Formula; Symmetry; System; Method; Remark; Result
SbSeS; C2/m, #12; -; vdW-DF-C09; doubtful; hole mass (harmonic mean over directions) 0.339 m_e
ordered Hf0.5Zr0.5S2; -; sheet, +2.4% uniaxial strain along a shortest lattice vector; CHGNet 0.3.0 (machine-learned potential); -; "energy relative to the unstrained cell 2.654 meV/atom; uniaxial stress, positive in tension 0.935 N/m"